Q: What does GGA-PBEsol give for N migration by the vacancy mechanism in beta-Ga2O3 in C2/m (path: the lowest for long-range travel along one line, on O's site, paired with a vacancy of O, charge -1) (remark: a rival form or path lies close; not checked against measurements)?
A: The migration volume (positive if pressure raises the barrier) is 4.1 Å³, the rate of change of the diffusion barrier with equibiaxial tensile strain in the (001) plane is -71 meV/% and the strain sensitivity of the diffusion (migration) barrier, ∂E_m/∂ε, uniaxial stress along [100], tension positive is 59 meV/%.

Q: What does HSE give for Co diffusing interstitially in cubic diindium trioxide (path: the lowest for long-range travel, charge +2) (remark: a rival form or path lies close; not checked against measurements)?
A: The migration volume (positive if pressure raises the barrier) is 6.4 Å³.

Q: What does GGA-PBEsol give for C diffusing interstitially in alpha-cobalt metal (path: the lowest for long-range travel within one plane) (remark: the same calculation in RPBE missed its lab check)?
A: The migration volume (positive if pressure raises the barrier) is 1.5 Å³, the rate of change of the diffusion barrier with equibiaxial tensile strain in the (001) plane is 49 meV/%, the min. dE_m/dε over orientations (uniaxial stress ∥ [100], tensile ε > 0) is -19 meV/% and the maximum strain derivative of the migration barrier over orientations, uniaxial stress along [100] (tensile strain positive) is 31 meV/%.

Q: What does HSE give for vacancy-assisted diffusion of substitutional Si on Ga sites in cubic gallium monoarsenide (path: the lowest for long-range travel, charge -2) (remark: the same calculation in r2SCAN missed its lab check)?
A: The migration volume (positive if pressure raises the barrier) is -1.7 Å³, the lowest slope of migration energy vs. tensile biaxial strain in the (001) plane among hop orientations is -45 meV/%, the highest slope of migration energy vs. tensile biaxial strain in the (001) plane among hop orientations is 115 meV/%, the min. dE_m/dε over orientations (uniaxial stress ∥ [110], tensile ε > 0) is -26 meV/% and the maximum strain derivative of the migration barrier over orientations, uniaxial stress along [110] (tensile strain positive) is 61 meV/%.

Q: What does GGA-PBEsol give for W diffusing interstitially in monoclinic zirconium(IV) oxide in P2_1/c (path: the lowest for long-range travel along one line, charge +2) (remark: a rival form or path lies close; not checked against measurements)?
A: The migration volume (positive if pressure raises the barrier) is 4.3 Å³, the rate of change of the diffusion barrier with equibiaxial tensile strain in the (001) plane is -194 meV/% and the strain sensitivity of the diffusion (migration) barrier, ∂E_m/∂ε, uniaxial stress along [100], tension positive is -19 meV/%.

Task: estimate the GGA-PBEsol result for Ti diffusing interstitially in c-elemental silicon (path: the lowest for long-range travel, charge +1) (remark: the same calculation in r2SCAN missed its lab check).
Answer: migration volume (positive if pressure raises the barrier) 9.1 Å³, lowest slope of migration energy vs. tensile biaxial strain in the (001) plane among hop orientations -72 meV/%, highest slope of migration energy vs. tensile biaxial strain in the (001) plane among hop orientations -60 meV/%, min. dE_m/dε over orientations (uniaxial stress ∥ [110], tensile ε > 0) -70 meV/% and maximum strain derivative of the migration barrier over orientations, uniaxial stress along [110] (tensile strain positive) 3 meV/%

Task: estimate the HSE result for vacancy-assisted diffusion of substitutional Fe on Al sites in 2H-aluminium nitride (path: the lowest for long-range travel within one plane, charge -3) (remark: a rival form or path lies close; not checked against measurements).
Answer: migration volume (positive if pressure raises the barrier) -3.1 Å³

Task: estimate the r²SCAN result for Au diffusing interstitially in germanium-I (path: the lowest for long-range travel, charge +1) (remark: an unconfirmed saddle; this method missed its lab check).
Answer: migration volume (positive if pressure raises the barrier) -2.7 Å³, rate of change of the diffusion barrier with equibiaxial tensile strain in the (001) plane 16 meV/%, min. dE_m/dε over orientations (uniaxial stress ∥ [110], tensile ε > 0) 3 meV/% and maximum strain derivative of the migration barrier over orientations, uniaxial stress along [110] (tensile strain positive) 12 meV/%

Q: What does GGA-PBEsol give for Co diffusing interstitially in A-type lanthanum sesquioxide (path: the lowest for long-range travel within one plane, charge 0) (remark: a rival form or path lies close; not checked against measurements)?
A: The migration volume (positive if pressure raises the barrier) is -3.2 Å³.

Task: estimate the r²SCAN result for Zn diffusing interstitially in wurtzite gallium mononitride in P6_3mc (path: the lowest for long-range travel within one plane, charge +2) (remark: a rival form or path lies close; not checked against measurements).
Answer: migration volume (positive if pressure raises the barrier) 4.1 Å³, rate of change of the diffusion barrier with equibiaxial tensile strain in the (001) plane -52 meV/%, min. dE_m/dε over orientations (uniaxial stress ∥ [100], tensile ε > 0) -52 meV/% and maximum strain derivative of the migration barrier over orientations, uniaxial stress along [100] (tensile strain positive) 35 meV/%

Task: estimate the HSE result for Cl diffusing interstitially in diamond (carbon) (path: the lowest for long-range travel, charge +1) (remark: the same calculation in r2SCAN missed its lab check).
Answer: migration volume (positive if pressure raises the barrier) 0.0 Å³, lowest slope of migration energy vs. tensile biaxial strain in the (001) plane among hop orientations -183 meV/%, highest slope of migration energy vs. tensile biaxial strain in the (001) plane among hop orientations 331 meV/%, min. dE_m/dε over orientations (uniaxial stress ∥ [110], tensile ε > 0) -127 meV/% and maximum strain derivative of the migration barrier over orientations, uniaxial stress along [110] (tensile strain positive) 281 meV/%

Q: What does RPBE give for vacancy-assisted diffusion of substitutional Ga on Cu sites in fcc copper (path: the lowest for long-range travel) (remark: a rival form or path lies close; the same calculation in PBEsol missed its lab check)?
A: The migration volume (positive if pressure raises the barrier) is 1.9 Å³, the lowest slope of migration energy vs. tensile biaxial strain in the (111) plane among hop orientations is -23 meV/%, the highest slope of migration energy vs. tensile biaxial strain in the (111) plane among hop orientations is -15 meV/%, the min. dE_m/dε over orientations (uniaxial stress ∥ [100], tensile ε > 0) is -53 meV/% and the maximum strain derivative of the migration barrier over orientations, uniaxial stress along [100] (tensile strain positive) is 23 meV/%.